With r2SCAN+rVV10, we obtain for a complex of one oxygen vacancy and 2 hydrogen atoms near the interface of amorphous Al₂O₃ on single-layer MoS₂ (1.5 Å into the amorphous Al2O3 from interface 1) (remark: one site in one model; includes a wider rearrangement of the stack; a lower structure may be missing; not checked against measurements) a binding energy (positive if bound) relative to 2 separate atoms of interstitial H 6.5 Å into the amorphous Al2O3 (Fermi level at the CBM of monolayer MoS2) of 0.36 eV.